Simulation summary

| Formula | System | Functional | Remark | Shortest interfacial C-Zr bond, adsorbate C to substrate Zr [Å] | Largest change in hafnium-carbon bond length on adsorption [Å] |
|---|---|---|---|---|---|
| HfCp2Me2 adsorbed on hydroxylated monoclinic ZrO2(-111), with 4.5 bridging OH per nm² | coverage 0.75 per nm², intact | r2SCAN+rVV10 | a bond of the surface opens | 2.84 | -0.047 |